With HSE06, we obtain for Mg2TiO4 (P4122) a theoretical bandgap energy of 5.2 eV.